Si-substituted CHA-type BPO₄ in the H-form; the DFT code (rVV10); binding of NH3: 164 kJ/mol; binding of H2O: 94.4 kJ/mol; binding of PH3: 63.3 kJ/mol; largest sphere that passes: 2.6 Å
H-form Ge-substituted ATS-type GaPO₄; r²SCAN-D4; binding of NH3: 111 kJ/mol; binding of H2O: 66.4 kJ/mol; binding of PH3: 41.6 kJ/mol